First-principles data

Calculations on H_ad on the Si-terminated NbSi₂(10-12) slab already carrying 5.9 C adatoms per nm² (1.53 nm² of surface per periodic cell) with rev-vdW-DF2 (remark: the surface itself rearranges; the layer rearranges into a lower form than its reference; the layer has a lower arrangement that the search missed; the search may have missed a lower arrangement of the layer; the layer is metastable) yield a shortest H–Si bond length between adsorbate and surface of 1.69 angstrom and a shortest H–Nb bond length between adsorbate and surface of 1.93 angstrom.